Simulation summary

r²SCAN gives GeS3Y4 in I4/mmm, #139 an electrical resistivity of a square nanowire 8 nm wide at 300 K (r2SCAN, with any SOC correction) of 36.8 μΩ-cm, a Drude relaxation time at 300 K (r2SCAN, with any spin-orbit correction) of 10.9 fs, a phonon-limited resistivity at 77 K from the Ziman formula (r2SCAN, including any spin-orbit correction) of 2.94 μΩ-cm, a plasma frequency (r2SCAN, with any SOC correction) of 4.65 eV, a temperature coefficient of the phonon-limited resistivity at 300 K (r2SCAN, with any spin-orbit correction) of 0.369 % per K and a ratio of the largest to the smallest principal resistivity of 1.07. r2SCAN+rVV10 gives AlCuHg2Te4 in I-4, #82 a bulk modulus B of 50 GPa. PBEsol predicts that the (010) surface of Pd3AgBi in P21/m has an E_surf of 1.11 J m-2. ensemble Monte Carlo (on r2SCAN's valleys corrected by HSE06, with an input set by hand) gives Sr3GaN3 in P63/m (bands: hse06, direction: fastest, kelvin: 300, field: 300, length: 50, mass: 0.5) (remark: with an input chosen by hand) an average electron velocity over the first 50 nm at 300 kV/cm of 1.03 10⁷ cm/s and a Monte Carlo electron mobility along the field of 75 cm²/(V s). r²SCAN gives MgZnGa2 in Pnma an atomic volume of 17.3 Å³/atom. r²SCAN predicts that Al3GePd4 in R3, #146 has a Fermi velocity (RMS average) of 7.74 10⁵ m/s, an a-axis plasma frequency of 4.53 eV, a plasma frequency ωp along b of 4.53 eV and an ωp,c of 4.58 eV. DD-r2SCANH with spin-orbit coupling gives BaHfO6SrZr in F-43m, #216 a bandgap difference (lowest direct − fundamental, DD-r2SCANH) of 0.00 eV. r2SCAN+rVV10 gives CaMg2As2 in P-3m1 a theoretical band gap Eg of 1.63 eV.